Simulation summary

Compound	Symmetry	System	Method	Result
BiBa3O3Cl3	Pnma	-	r²SCAN+rVV10	maximum phonon frequency 616 cm⁻¹; average phonon frequency 189 cm⁻¹; first-moment Debye temperature 362 K; widest phononic band gap 105 cm⁻¹; ZPE 35.1 meV atom⁻¹; gravimetric heat capacity at constant volume (298 K) 0.292 kJ/(kg K)
strontium hexaaluminate (SrAl12O19)	-	Al 2p3/2 core level	hybrid DFT (HSE06)	binding energy relative to the valence band maximum 71.51 eV